Calculated properties

MnMgBa2O6 (Fm-3m)
functional: CHGNet 0.3.0 (machine-learned potential)
shear modulus (Hill average): 41.79 GPa
Young's modulus (Hill average): 110.5 GPa
elastic constant C11: 152.6 GPa
elastic constant C12: 79.48 GPa
elastic constant C44: 45.68 GPa
Poisson's ratio (Hill average): 0.323

PdBaO3 (P63/mmc)
functional: PBEsol
hole mass (harmonic mean over directions): 2.911 m_e

Al3InP2Sb2 (Cmm2)
functional: MACE-MPA-0 (machine-learned potential)
shear modulus (Hill average): 29.72 GPa
Young's modulus (Hill average): 77.39 GPa
Poisson's ratio (Hill average): 0.302
Vickers hardness (empirical estimate): 4.488 GPa
longitudinal speed of sound in a polycrystal: 5.131 km/s
transverse speed of sound in a polycrystal: 2.733 km/s

MoZrHfO6 (Cm)
functional: rMS-RPBEl
theoretical band gap: 0.00 eV